Q: What does HSE06@PBE give for WS2 (P63/mmc) (+3% shear strain between [11-20] and [0001])?
A: The theoretical band-gap energy is 1.3 eV.
Experimentally, unstrained WS2 (2H, P63/mmc) has a band gap of 1.3 eV (indirect).

Task: estimate the GW (G0W0@PBE) result for HfZrO$_4$ (P-4m2) (uniaxial [100] strain of +2%).
Answer: theoretical band-gap energy 5.7 eV